Simulation summary

Calculations on Si3H8(ad) → SiH3SiH2SiH2(ad) + H(ad) on RuSi(110) (CsCl prototype, Ru/Si-terminated) with TMM precoverage 2.1 nm⁻² (0.97 nm² cell, tmm: trimethylenemethane) with harmonic transition-state theory on RPBE//rev-vdW-DF2 (remark: the surface itself rearranges; an adsorbate has partly split) yield a log10 of the reverse rate constant in s⁻¹ at 300 °C, per site at unit coverages of -1.7.
Calculations on the reaction Rh(cyclo[CH2CH2CHCHCH2CHCHCH])(EtCp)* → Rh(EtCp)* + cyclo[CH2CH2CHCHCH2CHCHCH]* on Rh(100) with harmonic transition-state theory on optB88-vdW//rev-vdW-DF2 (remark: the same calculation in rev-vdW-DF2 missed its lab check on barriers; close to its periodic image, so may depend on the cell's size; the barrier may be far too high, as the path may not begin at the reactant's lowest pose; the path may not begin at the reactant's pose; DFT didn't follow the whole path; the saddle is mainly another motion than the bond's breaking) yield a log10 of the reverse rate constant in s⁻¹ at 300 °C, per site at unit coverages of 1.1.
Calculations on the reaction O2* → 2 O* on Ru(10-15) precovered with 2.4 Me-amd per nm² (1.69 nm² cell, Me-amd: N,N'-dimethylacetamidinate) with harmonic transition-state theory on RPBE//rev-vdW-DF2 yield a log10 of the reverse rate constant in s⁻¹ at 300 °C, per site at unit coverages of -16.1.
With harmonic transition-state theory on rev-vdW-DF2, we obtain for the reaction Si2H6* → SiH3SiH2* + H* on Si-terminated tetragonal MoSi2(112) precovered with 1.8 C6H6 per nm² (1.65 nm² cell) (remark: this method missed its lab check on clean surfaces' barriers; an adsorbed state may be short-lived; DFT didn't follow the whole path) a log10 of the reverse rate constant in s⁻¹ at 300 °C, per site at unit coverages of 3.4.
Calculations on the Co(CH2CHCH2)(CO)3* fragmentation step giving Co(CH2CHCH2)(CO)2* + CO* on a CoSi2(110) slab with an Co/Si mixed termination with harmonic transition-state theory on r²SCAN+rVV10//rev-vdW-DF2 (remark: the same calculation in rev-vdW-DF2 missed its lab check on barriers; DFT didn't follow the whole path) yield a log10 of the reverse rate constant in s⁻¹ at 300 °C, per site at unit coverages of -13.6 and a reactive sticking coefficient at 300 °C (log10) of -1.2.
With harmonic transition-state theory on rev-vdW-DF2, we obtain for the reaction NO* → N* + O* on Al/Cu-terminated θ-CuAl2(101) (remark: this method missed its lab check on barriers; the surface itself rearranges) a log10 of the reverse rate constant in s⁻¹ at 300 °C, per site at unit coverages of -15.2.
Calculations on the reaction Si2H6* → 2 SiH3* on Si-terminated tetragonal WSi2(112) precovered with 4.0 N(CH3)2 per nm² (periodic surface cell of 1.24 square nanometres) with harmonic transition-state theory on RPBE//rev-vdW-DF2 (remark: DFT didn't follow the whole path) yield a log10 of the reverse rate constant in s⁻¹ at 300 °C, per site at unit coverages of -4.6 and a log10 of the reactive uptake coefficient at 300 °C, excluding site blocking by the layer of -27.8.
With harmonic transition-state theory on optB88-vdW//rev-vdW-DF2, we obtain for surface decomposition of MoOCl3* to MoCl3* + O* on the Si termination of Mo5Si3(110) (remark: the same calculation in rev-vdW-DF2 missed its lab check on barriers; the barrier may be far too high, as the path may not begin at the reactant's lowest pose) a log10 of the reverse rate constant in s⁻¹ at 300 °C, per site at unit coverages of -3.7 and a reactive sticking coefficient at 300 °C (log10) of 0.0.
With harmonic transition-state theory on r²SCAN+rVV10//rev-vdW-DF2, we obtain for the reaction Ir(PF3)* → Ir* + PF3* on Si-terminated IrSi(011) (axes b < a < c) precovered with 16.5 Si per nm² (1.57 nm² cell) (remark: the same calculation in rev-vdW-DF2 missed its lab check on clean surfaces' barriers; the surface itself rearranges; only an estimate, as no saddle converged) a log10 of the reverse rate constant in s⁻¹ at 300 °C, per site at unit coverages of 9.2.
With harmonic transition-state theory on RPBE//rev-vdW-DF2, we obtain for SiH3Cl(ad) → SiH2Cl(ad) + H(ad) on Ni/Si-terminated NiSi(111) precovered with CO at 8.6 × 10¹⁴ cm⁻² (periodic surface cell of 1.16 square nanometres) (remark: the surface itself rearranges; the layer rearranges into a higher form than its reference, and a lower one may exist) a log10 of the reverse rate constant in s⁻¹ at 300 °C, per site at unit coverages of -0.8.
Calculations on the Al(C2H5)3F* fragmentation step giving Al(C2H5)2F* + C2H5* on a RuAl(110) slab with an Al/Ru mixed termination with harmonic transition-state theory on RPBE//rev-vdW-DF2 yield a log10 of the reverse rate constant in s⁻¹ at 300 °C, per site at unit coverages of 5.6.
Calculations on the reaction Ta((CH3)3CN)(N(CH3)2)2(NH3)* → Ta((CH3)3CN)(N(CH3)2)2(NH2)* + H* on N-terminated ε-TaN(10-11) with harmonic transition-state theory on rev-vdW-DF2 (remark: this method missed its lab check on barriers) yield a log10 of the reverse rate constant in s⁻¹ at 300 °C, per site at unit coverages of -6.6.
Calculations on the reaction Mo(cyclo[CCHCHCHCH])(Cp)* → Mo(Cp)* + cyclo[CCHCHCHCH]* on Mo/N-terminated β-Mo2N(001) with harmonic transition-state theory on RPBE//rev-vdW-DF2 (remark: the saddle has no imaginary mode on a rigid slab; the barrier may be too low, as DFT didn't follow the whole path; the barrier may be far too high, as the path may not begin at the reactant's lowest pose) yield a log10 of the reverse rate constant in s⁻¹ at 300 °C, per site at unit coverages of 1.2.
With harmonic transition-state theory on optB88-vdW//rev-vdW-DF2, we obtain for the reaction step from WCl5* and AlH3Cl* to WHCl5* and AlH2Cl* on the W(110) facet (remark: the same calculation in rev-vdW-DF2 missed its lab check on barriers; a pose with a barely broken bond is lower; the path's real top is probably higher; only an estimate, as no saddle converged) a log10 of the reverse rate constant in s⁻¹ at 300 °C, per site at unit coverages of 13.1.
With harmonic transition-state theory on rev-vdW-DF2, we obtain for the reaction Ir(EtCp)(chd)* + O* → Ir(cyclo[C(CHCH3)CHCHCHCH])(chd)* + OH* on Ir(111) (chd: 1,3-cyclohexadiene) (remark: this method missed its lab check on barriers; an adsorbate's ring lies on the surface, and has nearly left its metal) a log10 of the reverse rate constant in s⁻¹ at 300 °C, per site at unit coverages of -19.4.
With harmonic transition-state theory on RPBE//rev-vdW-DF2, we obtain for the bond-breaking step HCOOH* → CHOH* + O* on iodine-precovered molybdenum (321), 5.4 I nm⁻² (periodic surface cell of 1.11 square nanometres) (remark: the layer rearranges into a higher form than its reference, and a lower one may exist) a log10 of the reverse rate constant in s⁻¹ at 300 °C, per site at unit coverages of 3.2.